DFT results

DFT-r2SCAN predicts that CuPd2Ti (I4/mmm) has a 3d-projected electron count per Ti site in the occupied bands of 2.8, a Ti 3d-band center vs. EF (occupied states) of -2.38 eV, a 4d-projected electron count per Pd site in the occupied bands of 9.3, a Pd 4d-band center vs. EF (occupied states) of -3.68 eV, a 3d-projected electron count per Cu site in the occupied bands of 9.7 and a Cu 3d-band center vs. EF (occupied states) of -2.90 eV.
DFT-r2SCAN predicts that Ga3RhSc3 (C2/m) has a 3d-projected electron count per Sc site in the occupied bands of 1.7, a Sc 3d-band center vs. EF (occupied states) of -1.59 eV, a 4d-projected electron count per Rh site in the occupied bands of 8.4, a Rh 4d-band center vs. EF (occupied states) of -2.64 eV, a 4s-projected electron count per Ga site in the occupied bands of 1.2 and a Ga 4s-band center vs. EF (occupied states) of -6.57 eV.
DFT-r2SCAN gives Au2Na6O (Fm-3m) a 5d-projected electron count per Au site in the occupied bands of 9.9, an Au 5d-band center vs. EF (occupied states) of -4.06 eV, a 2p-projected electron count per O site in the occupied bands of 5.4 and an O 2p-band center vs. EF (occupied states) of -2.42 eV.
r2SCAN+rVV10 predicts that Y8ZnTe4S3 (R-3m) has a 5p-projected electron count per Te site in the occupied bands of 4.6, a Te 5p-band center vs. EF (occupied states) of -4.07 eV, a 3p-projected electron count per S site in the occupied bands of 4.6 and a S 3p-band center vs. EF (occupied states) of -5.37 eV.
DFT-r2SCAN predicts that AgZnPO4 (P21) has a 4d-projected electron count per Ag site in the occupied bands of 9.9, a barycentre of the filled part of the Ag 4d band referenced to the valence band edge Ev of -1.05 eV, a 3d-projected electron count per Zn site in the occupied bands of 9.9, a barycentre of the filled part of the Zn 3d band referenced to the valence band edge Ev of -4.63 eV, a 3p-projected electron count per P site in the occupied bands of 1.1 and a barycentre of the filled part of the P 3p band referenced to the valence band edge Ev of -5.85 eV.
DFT-r2SCAN gives Al5PdTi (P4/mmm) a 3d-projected electron count per Ti site in the occupied bands of 3.1, a Ti 3d-band center vs. EF (occupied states) of -2.08 eV, a 4d-projected electron count per Pd site in the occupied bands of 9.3, a Pd 4d-band center vs. EF (occupied states) of -5.17 eV, a 3p-projected electron count per Al site in the occupied bands of 2.2 and an Al 3p-band center vs. EF (occupied states) of -4.15 eV.
DFT-r2SCAN gives F6GaTa (Fm-3m) a 2p-projected electron count per F site in the occupied bands of 5.5 and a barycentre of the filled part of the F 2p band referenced to the valence band edge Ev of -3.75 eV.
DFT-r2SCAN gives Ag3S8SnY3 (R-3m) a 3p-projected electron count per S site in the occupied bands of 4.8 and a barycentre of the filled part of the S 3p band referenced to the valence band edge Ev of -2.66 eV.
DFT-r2SCAN predicts that V6Mn5Ir (Immm) has a 3d-projected electron count per V site in the occupied bands of 3.9, a V 3d-band center vs. EF (occupied states) of -2.10 eV, a 3d-projected electron count per Mn site in the occupied bands of 5.8, a Mn 3d-band center vs. EF (occupied states) of -2.63 eV, a 5d-projected electron count per Ir site in the occupied bands of 7.9 and an Ir 5d-band center vs. EF (occupied states) of -4.22 eV.
DFT-r2SCAN predicts that Pd13V2 (P-1) has a 3d-projected electron count per V site in the occupied bands of 3.6, a V 3d-band center vs. EF (occupied states) of -2.15 eV, a 4d-projected electron count per Pd site in the occupied bands of 9.3 and a Pd 4d-band center vs. EF (occupied states) of -2.82 eV.
r2SCAN+rVV10 predicts that C7H7CuINO2 (P2_1/c) has a 2p-projected electron count per N site in the occupied bands of 3.3, a barycentre of the filled part of the N 2p band referenced to the valence band edge Ev of -5.95 eV, a 1s-projected electron count per H site in the occupied bands of 0.6, a barycentre of the filled part of the H 1s band referenced to the valence band edge Ev of -6.94 eV, a 3d-projected electron count per Cu site in the occupied bands of 9.8 and a barycentre of the filled part of the Cu 3d band referenced to the valence band edge Ev of -1.34 eV.
DFT-r2SCAN predicts that OSi2Sr6 (P2_1/c) has a 3p-projected electron count per Si site in the occupied bands of 4.4, a barycentre of the filled part of the Si 3p band referenced to the valence band edge Ev of -1.45 eV, a 2p-projected electron count per O site in the occupied bands of 5.4 and a barycentre of the filled part of the O 2p band referenced to the valence band edge Ev of -4.45 eV.
DFT-r2SCAN predicts that ScTi3Ni4 (R-3m) has a 3d-projected electron count per Sc site in the occupied bands of 1.9, a Sc 3d-band center vs. EF (occupied states) of -2.16 eV, a 3d-projected electron count per Ti site in the occupied bands of 2.9, a Ti 3d-band center vs. EF (occupied states) of -2.39 eV, a 3d-projected electron count per Ni site in the occupied bands of 8.8 and a Ni 3d-band center vs. EF (occupied states) of -2.61 eV.
DFT-r2SCAN predicts that Pd2Pt5Ti2 (C2/m) has a 3d-projected electron count per Ti site in the occupied bands of 2.7, a Ti 3d-band center vs. EF (occupied states) of -2.60 eV, a 4d-projected electron count per Pd site in the occupied bands of 9.2, a Pd 4d-band center vs. EF (occupied states) of -3.21 eV, a 5d-projected electron count per Pt site in the occupied bands of 9.0 and a Pt 5d-band center vs. EF (occupied states) of -3.48 eV.
DFT-r2SCAN gives Mg2NbIr2 (Cmmm) a 4d-projected electron count per Nb site in the occupied bands of 4.1, a Nb 4d-band center vs. EF (occupied states) of -3.29 eV, a 5d-projected electron count per Ir site in the occupied bands of 8.2 and an Ir 5d-band center vs. EF (occupied states) of -3.09 eV.
DFT-r2SCAN predicts that La2O5Si (P2_1/c) has a 5d-projected electron count per La site in the occupied bands of 1.1, a barycentre of the filled part of the La 5d band referenced to the valence band edge Ev of -2.24 eV, a 4f-projected electron count per La site in the occupied bands of 0.2, a barycentre of the filled part of the La 4f band referenced to the valence band edge Ev of -1.24 eV, a 3p-projected electron count per Si site in the occupied bands of 0.9 and a barycentre of the filled part of the Si 3p band referenced to the valence band edge Ev of -3.74 eV.
DFT-r2SCAN gives MgPt3In5 (C2/c) a 5d-projected electron count per Pt site in the occupied bands of 9.1, a Pt 5d-band center vs. EF (occupied states) of -3.42 eV, a 5s-projected electron count per In site in the occupied bands of 1.2, an In 5s-band center vs. EF (occupied states) of -5.81 eV, a 5p-projected electron count per In site in the occupied bands of 2.0 and an In 5p-band center vs. EF (occupied states) of -3.45 eV.
DFT-r2SCAN predicts that Rb2K2Hg2O (C2/m) has a 2p-projected electron count per O site in the occupied bands of 5.4 and an O 2p-band center vs. EF (occupied states) of -1.66 eV.
r2SCAN+rVV10 predicts that C18H32N4O4 (P-1) has a 2p-projected electron count per N site in the occupied bands of 3.9 and a barycentre of the filled part of the N 2p band referenced to the valence band edge Ev of -4.94 eV.
DFT-r2SCAN gives Cu4SiZn5 (C2/m) a 3d-projected electron count per Cu site in the occupied bands of 9.8, a Cu 3d-band center vs. EF (occupied states) of -3.76 eV, a 3d-projected electron count per Zn site in the occupied bands of 10, a Zn 3d-band center vs. EF (occupied states) of -7.69 eV, a 3p-projected electron count per Si site in the occupied bands of 3.7 and a Si 3p-band center vs. EF (occupied states) of -4.14 eV.
DFT-r2SCAN predicts that Sc2CrRu3 (P63/mmc) has a 3d-projected electron count per Sc site in the occupied bands of 1.8, a Sc 3d-band center vs. EF (occupied states) of -2.03 eV, a 3d-projected electron count per Cr site in the occupied bands of 5.0, a Cr 3d-band center vs. EF (occupied states) of -2.07 eV, a 4d-projected electron count per Ru site in the occupied bands of 7.3 and a Ru 4d-band center vs. EF (occupied states) of -2.73 eV.
DFT-r2SCAN predicts that La3Fe2Si4 (C2/m) has a 3p-projected electron count per Si site in the occupied bands of 2.9 and a Si 3p-band center vs. EF (occupied states) of -2.65 eV.
DFT-r2SCAN predicts that F2La2OSe (R-3m) has a 4p-projected electron count per Se site in the occupied bands of 4.7, a barycentre of the filled part of the Se 4p band referenced to the valence band edge Ev of -1.00 eV, a 2p-projected electron count per F site in the occupied bands of 5.5 and a barycentre of the filled part of the F 2p band referenced to the valence band edge Ev of -4.98 eV.
DFT-r2SCAN gives ZrTi2Pd4Sb4 (Pm) a 4d-projected electron count per Zr site in the occupied bands of 3.0, a Zr 4d-band center vs. EF (occupied states) of -2.49 eV, a 3d-projected electron count per Ti site in the occupied bands of 2.9, a Ti 3d-band center vs. EF (occupied states) of -1.71 eV, a 4d-projected electron count per Pd site in the occupied bands of 9.3 and a Pd 4d-band center vs. EF (occupied states) of -3.59 eV.